We ran B2GP-PLYP-D3(BJ)//ωB97X-D3(BJ) on gaseous BuPO3H2 (name: butylphosphonic acid) (remark: not checked against measurements) and found that its ionization energy (adiabatic, cation rearranged) is 8.56 eV.
We ran r2SCAN on r2SCAN+rVV10 geometries on the reaction B-N + H2 → B-H + H-N of one molecule with one B-N bond in amorphous SiBCN network in which 8% of the atoms are hydrogen (simulation cell Si28B24N54C8H10) (at one 1.46 Å bond selected for its low-energy transition state, attacked B coordinated to 1 N and 2 C, leaving N to 1 B and 2 Si at 98° and 130° to that bond) (remark: the same calculation in r2SCAN+rVV10 missed its lab check on reaction energies; the glass is a bond-switching model; this glass's gap and easiest reactions may be those of defects; the attacked bond doesn't fully break) and found that its energy change on reaction, starting from the free gas and the gas-free glass (negative when favoured) is -0.55 eV.
When the band of the Si-Si stretch of SiH3 bonded to Si (mixed with the motion of the slab's own bonds; 2 modes per cell) at the reacting site after the step Si2H6(g) → SiH3* + SiH3* (at an adatom and the nearest rest atom (bare Si and bare Si)) on clean Si(111)-2×2 with adatoms (cell covering 1.5 square nanometres) is calculated with rev-vdW-DF2 (remark: the product may have lower forms), the d_avg of the bonds involved in the stretching mode is 2.357 Å.
We ran r2SCAN meta-GGA on a self-supporting film (orientation (100), thickness 0.72 nm) of nickel monoaluminide (Pm-3m, No. 221) (5 atomic layers, Al-terminated on both sides, ordered O adlayer of 6.1 atoms/nm² on the top surface, T = 300 K, transport along [010], projected onto atomic spheres) and found that its G_ads/G_total (ballistic, adsorbed O) is 4.8 %, its relative contribution of atomic layer 1 from the top (aluminum) to the ballistic conductance is 4.3 %, its relative contribution of atomic layer 2 from the top (nickel) to the ballistic conductance is 38.4 %, its relative contribution of atomic layer 3 from the top (aluminum) to the ballistic conductance is 3.5 %, its relative contribution of atomic layer 4 from the top (nickel) to the ballistic conductance is 41.8 % and its relative contribution of atomic layer 5 from the top (aluminum) to the ballistic conductance is 7.1 %.
When interstitial N at the metastable form of the coincidence interface of C54 TiSi2(001) with N-terminated TiN(111) (one solute in every 1.38 nm², 7:19 surface cells coincident, 4.2° twist, TiN lattice strained by -3.1% and -3.6%, axes ordered from a (shortest) to c (longest)) is calculated with r2SCAN meta-GGA (remark: not checked against measurements; an idealized interface, with no sites tried inside the TiN; the clean interface may be only metastable; the fracture surfaces are metastable; the host has moments that may be an artifact; the conductor would break within itself first), the free-surface segregation energy from an interstitial site in bulk TiSi2 (negative if bound), solute on the TiSi2 fracture surface is -4.38 eV.
We ran r2SCAN+rVV10 on the etch step (*O)3Sn(OH) + HF(g) → (*O)3SnF + H2O(g) (HF replacing OH; Sn in place of the reacting Si atom) on (101) surface of α-cristobalite SiO2 with a single-silanol density of 4.9 nm⁻² (computational cell spanning 1.63 nm² in the surface plane) and found that its pre-reaction highest occupied energy level of the slab with respect to vacuum is -8.28 eV, its energy of the lowest unoccupied state of the initial slab, referenced to vacuum is -3.25 eV, its E_HOMO − E_vac of the slab (after the step, any gaseous product desorbed) is -8.27 eV and its vacuum-aligned lowest unoccupied level of the product slab, free of gaseous products is -3.30 eV.
When an inhibitor layer of butanethiol (bound by BuSH + OH* → C4H9S* + H2O) on hydroxylated rutile SnO2(110), with 4.7 terminal OH and 4.7 bridging OH per nm² (supercell area 1.29 nm², surface density 0.8 molecules per nm²) is calculated with r2SCAN+rVV10 (remark: this layer may not form), the van der Waals surface coverage is 0.25, the largest opening diameter is 7.5 Å and the mean molecular height above the surface, measured to the topmost atom is 4.0 Å.
We ran RPBE + transition-state theory with a kT/h prefactor on a threefold-coordinated As with a dangling bond, bonded to one As, one Ga and one In, near the interface of Al2O3 on the As-terminated In0.5Ga0.5As(001) surface (1.4 Å into the In0.5Ga0.5As from interface 2, the lower As-terminated (001) face of In0.5Ga0.5As against Al2O3, total charge 0, reaction: As• + NH3 → As-NH2 + H) (remark: one path at one site in one model; the bonds that change differ from those named; the released atom ends up bonded, not free; the products have a lower arrangement; not checked against measurements) and found that its log10 kr (s⁻¹, ZPE-corrected, T = 125 °C) is 7.3 and its log10 kr (s⁻¹, ZPE-corrected, T = 400 °C) is 9.8.
We ran r2SCAN molecular dynamics on one impact of a neutral 4 eV Xe atom on clean Pt(111) (incident angle 45° (0° = normal), undeflected path 1.69 Å from one Pt and 0.41 Å from a second, both in the top layer, sample at 0 K, depths referenced to the topmost host atom, negative outward) (remark: one trajectory, not a mean) and found that its rise in potential energy 143 fs into the simulation is 1.23 eV, its rise in potential energy 179 fs into the simulation is 0.97 eV, its rise in potential energy 245 fs into the simulation is 0.66 eV, its rise in potential energy 305 fs into the simulation is 0.49 eV, its rise in potential energy 365 fs into the simulation is 0.46 eV and its rise in potential energy 425 fs into the simulation is 0.49 eV.
We ran r2SCAN-D4//ωB97X-D3(BJ) on gaseous OsBr⁻ (quintet, anion of: osmium monobromide) (remark: the triplet is spin-contaminated, so the true gap may differ much) and found that its triplet–quintet electronic energy gap, E(triplet) − E(quintet) is 0.64 eV.
We ran rev-vdW-DF2//r2SCAN+rVV10 on the reaction [C4H10N]* + Ru(tmm)(CO)3 → [C4H10N]Ru(tmm)(CO)2* + CO (Ru(tmm)(CO)3 = tricarbonyl(trimethylenemethane)ruthenium) at a full inhibitor layer of butylamine (bound by BuNH2 → C4H10N* + ½ H2; 5.6 per nm²) on clean (100)-oriented TiN surface (cell footprint 1.78 nm²) (remark: not checked against measurements; from a constrained structure, not a true saddle) and found that its energy of the transition state with respect to the separated reactants is 3.80 eV.
We ran r2SCAN+rVV10 on the reaction Si-O + HF → Si-F + H-O of one molecule with one Si-O bond in amorphous organosilicate dielectric (SiCOH) containing one -CH3 group per silicon atom (simulated as Si22C22O33H66) (initial state with the molecule beside one typical 1.63 Å bond, which joins the target Si (neighbors: 3 O, 1 C) to the leaving O (neighbors: 2 Si, bond angle 148°)) (remark: the glass is a bond-switching model) and found that its QTAIM charge of the attacked Si center is 3.15 e, its partial charge (Bader) on the leaving O is -1.65 e, its net Bader charge on the reacting molecule's F is -0.80 e and its AIM charge on the hydrogen atom being transferred is 0.76 e.
We ran r2SCAN-D4//ωB97X-D3(BJ) on F⁻ production by DEA to gas-phase RuOF with RuO as the neutral fragment (remark: not checked against measurements; a ground state's spin is unsure) and found that its thermodynamic threshold (T = 0 K) is 1.21 eV.
We ran PBEsol on HSE06 geometries on C_Si-C_Si in beta-trisilicon tetranitride (charge -1, spin 1/2, about C1 symmetry, nucleus: Si with 4 N at 1.72 to 1.76 Å, 2.77 Å from the atom with the most spin) (remark: this charge is never the stable one) and found that its ∫(ρ↑ − ρ↓) dV over the atom's Voronoi cell is 0.018 electrons.
We ran GGA-PBEsol on P42/nmc tetragonal ZrO2, Ba on 3.12% of cation sites, compensating O vacancies on 1.56% of O sites (coherent with the (001) plane of the polar phase at 0% biaxial strain, in its own most stable orientation, one SQS supercell (Zr31BaO63)) (remark: not checked against measurements; the tetragonal cell is distorted, and is tetragonal only on average; the atoms moved further after the cell was relaxed, which leaves some stress) and found that its tr(ε∞)/3 is 5.47.
We ran HSE06 hybrid DFT on Re3P4 (C2/m, No. 12) (structure optimized with r2SCAN, axes chosen so that a > c > b) and found that its resistivity × mean free path (constant MFP, based on direction-averaged conductivity) is 20.1 ×10⁻¹⁶ Ω m².